We ran RPBE ΔSCF on r2SCAN+rVV10 geometries on a surface Al atom (bonded to 6 Ni and 3 Al, and to Cl of the adsorbate; 0.1 Å above the adsorbate-free surface's top heavy atom; one of 4 alike) beside intact adsorbed SnCl4 on bare NiAl(110) (coverage 1.08 per nm²) (remark: its lab check passed, but had no case like this; partly dissociated, with a bond stretched by over 18%; its calibration, in a metal, may not carry over; at best metastable, as a reacted form is lower) and found that its core-level Al 2p3/2 binding energy (from the Fermi level, calibrated to one measured line) is 72.80 eV.
We ran r2SCAN ΔSCF on r2SCAN+rVV10 geometries on a surface Al atom (bonded to 4 O; 3.0 Å below the surface's top heavy atom; one of 4 alike) of amorphous Al2O3 with 7.2 OH per nm² (remark: one small patch, and a learned potential made the glass; the surface is metastable, as it has a lower form; its calibration, in a metal, may not carry over) and found that its core-level Al 2p3/2 binding energy (from the vacuum level, calibrated to one measured line) is 79.31 eV.